Computed values

When an O atom (bonded to 1 In, 2 Ga and 1 Zn; to 1 In, 1 Ga and 1 Zn without the defect; 3.46 Å from the defect) at an O vacancy (charge +2; the missing O was bonded to 1 In, 1 Ga and 2 Zn; nearest metals Zn at 1.8 Å, Zn at 1.8 Å, Ga at 2.7 Å, In at 3.0 Å and Zn at 3.0 Å) in amorphous InGaZnO4 (cooled at 3 K/ps) is calculated with r2SCAN (remark: not checked against measurements; a learned potential made the glass; includes a lasting rearrangement of the glass; without the cell's charged background, about 0.2 eV higher per unit of positive charge; with the core hole its sign may differ), the initial-state chemical shift of the O 1s binding energy from its mean in the defect-free film is 0.50 eV and the defect-induced initial-state shift in the O 1s binding energy of the same atom is 0.22 eV.